First-principles data

1. ordered In0.75Ga0.125Al0.125N in No. 156, neutral V_In defect (site 2 of 2), 32-atom cell, chemical potentials of the pure elements: PBEsol formation energy 6.11 eV
2. zinc-blende AlP in No. 216, (110) slab, slab thickness = 7.8 Å: r2SCAN+rVV10 surface energy 1.16 J/m²
3. Ba2LaNbO6 in No. 12, F_O defect (3-fold site), site fraction 1/18: PBEsol substitution energy 0.11 eV
4. WMoC in No. 14: PBE density of states within about 0.4 eV of the Fermi level 0.535 states/eV per atom, shear modulus (Hill average) 162.0 GPa, Young's modulus (Hill average) 414.6 GPa, Poisson's ratio (Hill average) 0.280, longitudinal speed of sound in a polycrystal 6.424 km/s, transverse speed of sound in a polycrystal 3.553 km/s
5. GeBiSbTe4, 2D sheet: LDA calculated widest gap near the Fermi level 0.328 eV, calculated gap between filled and empty levels 0.328 eV
6. RuNbO4 in Cmmm: PBEsol lattice constant a 6.493 Å, lattice constant b 6.594 Å, lattice constant c 3.092 Å, density 6.471 g/cm³, mean distance to the nearest neighbour 1.996 Å, mean distance from Nb to its 6 nearest neighbours 2.007 Å
7. GeIn2Te4 in R-3m, sheet, 2 layers: optB88-vdW calculated band gap 0.00 eV
8. ordered W0.75Mo0.25Si2 in No. 71, (010) slab, slab thickness = 11.8 Å: r2SCAN (remark: doubtful: it includes the strain energy of another functional's geometry) surface energy 2.61 J/m²